{"formula": "gallium(III) antimonide-I", "case": "Cd dopant on a Ga site", "xc": "DD-RSH-CAM", "minimum Cd–Sb interatomic distance in charge state 0 [Å]": 2.72, "distance of the Cd atom from the lattice site, charge 0 [Å]": 0.00}